## Gd6WO12 (R-3)
DFT-r2SCAN results
total magnetic moment per atom: 0.00 μB per atom

## BiMnO₃ (Pnma)
r2SCAN, from the optical spectrum results
plasma frequency of the conduction electrons: 2.65 eV

## CrNi₆Sn (P4/mmm)
DFT-r2SCAN results
shear modulus G: 87 GPa
Young's modulus: 226 GPa

## CuMg2GaS4 (I-42m)
B3LYP results
mean atomic volume: 21.5 Å³ per atom

## ScFe₂B₂ (Cmmm)
r2SCAN+DMFT at 600 K with a fixed double counting, paramagnetic, from the conductivity under 0.5 eV results
DMFT plasma frequency from the optical conductivity below 0.5 eV: 3.10 eV

## Mn₃Ni₉Ga₄ (Pm-3m)
DFT-r2SCAN results
ΔHf: -0.34 eV per atom

## ErNi3Al9 (R32), (11-29) surface, no spin
DFT-r2SCAN results
surface formation energy: 1.83 J/m^2

## CaPtGe(1 0 1) surface (Pnma)
DFT-r2SCAN results
work function: 2.87 eV

## Nb₂Fe₃Ga (P6₃/mmc)
DFT-r2SCAN results
maximum local magnetic moment: 2.40 μB
μ0M: 0.00 T
magnitude of the spin polarization at the Fermi level: 0.00 %
magnetic energy difference ΔE = E_other − EFM (lowest-energy other order): -34 meV per magnetic atom

## Y₅Si₃C (P6₃/mcm)
DFT-r2SCAN results
energy width of the hyperbolic regime: 0.00 eV
chroma: 8
CIELAB L*: 73.3
redness (a*): -7
CIE 1976 colour parameter b*: 4
minimum plasma energy over polarizations: 1.15 eV

## LiPtGe (P6₃/mmc)
r2SCAN, from the optical spectrum results
plasma frequency of the conduction electrons: 7.16 eV

## BiOF (Pbcm)
DFT-r2SCAN results
shear modulus G: 31 GPa
Young's modulus: 78 GPa

## Zr2SnSi3 (C2221)
DFT-r2SCAN results
mean atomic volume: 18.2 Å³ per atom

## ZrPd7 (P4/mmm)
DFT-r2SCAN results
total magnetic moment per atom: 0.00 μB per atom

## CdGa₄Sb₄Se (R3m)
r2SCAN with independent particles and HSE06's gap, at long wavelengths results
long-wavelength birefringence in the independent-particle approximation: 0.059
independent-particle refractive index in the long-wavelength limit: 3.41

## ordered Ga₀.₅Al₀.₅Sb(11-26) surface (R3m)
DFT-r2SCAN results
surface formation energy: 0.70 J/m^2

## ε-TiO
DFT-PBEsol results
line resistivity at 8 nm linewidth and 300 K (square cross-section): 56.3 uOhm cm

## Ag₄Zn₃Al₂(2 1 2) surface (P-1)
DFT-r2SCAN results
work function: 4.56 eV

## Pb2Ti3O8 (C2/m)
DFT-r2SCAN results
ρ: 6.31 g/cm^3
energy above the convex hull of competing phases: 26 meV atom⁻¹
cohesive energy Ec: 5.96 eV per atom

## Y₄GeTe₃ (Pm-3m)
DFT-r2SCAN results
bulk elastic modulus: 68 GPa

## Sr₂O(CN₂) (C2/c)
rev-vdW-DF2 results
mean atomic volume: 16.1 Å³ per atom

## LaRh2P2 (P4/nmm)
DFT-r2SCAN results
mean atomic volume: 16.9 Å³ per atom

## Zr6AgIn (Pm-3)
DFT-r2SCAN results
ρph(300 K) along the best-conducting direction (r2SCAN): 49.96 uOhm cm

## Li₂ZnSnTe₄(0 0 1) surface (I-42m)
r2SCAN+rVV10 results
surface formation energy: 0.42 J/m^2

## Y₃Ga₅O₁₂ (Ia-3d)
DFT-r2SCAN results
remark: without LO-TO splitting
highest-frequency Γ mode without LO–TO splitting: 750 1/cm

## SmInS₃ (Pmc2₁)
DFT-r2SCAN results
electronic contribution to the dielectric constant: 7.17

## Hf₆ON (R-3)
DFT-r2SCAN results
total magnetic moment per atom: 0.00 μB per atom

## YScSe₂ (R3m)
r2SCAN, for the best-conducting or the mean polarisation results
remark: above a zero of ε1 at 0.23 eV that is too damped to count
ħω_p of the lowest plasmon (most conductive polarisation or polarisation average): 17.61 eV

## K2CN2 (C2/m)
DFT-r2SCAN results
phonon thermal conductivity κph in the direction where it is highest, from the Boltzmann equation with r2SCAN at 300 K: 3.10 W/m·K

## ordered Mg₀.₅Hg₀.₅Te (I-42d), temperature: 300
r2SCAN+rVV10 results
lattice thermal conductivity along [001] at 300 K obtained by solving the BTE with r2SCAN force constants: 0.72 W/m·K
gain in phonon thermal conductivity at 300 K on removing isotope scattering (r2SCAN with a dispersion correction): 0.8 %

## Cs2SiB4O9 (C2), (001) surface
DFT-r2SCAN results
surface formation energy: 0.75 J/m^2

## Cu₂MnSiS₄ (Pmn2₁)
r2SCAN, with PBEsol+U's ε∞ results
maximum zone-center phonon frequency with LO-TO splitting: 533 1/cm